* MnTe2S6 in C2/m, sheet, 2 layers: BEEF-vdW electron affinity χ 5.68 eV